When ordered Ba2Sr0.25Ca0.75WO6 (space group P-1) is calculated with r²SCAN shifted to the HSE06 gap, the refractive index for 589 nm light polarised at an angle of 40° to the a-axis is 2.09, the refractive index n for 589 nm light polarised at 26° to the c axis is 2.09 and the refractive index at 589 nm for light polarized at 29° to b is 2.10.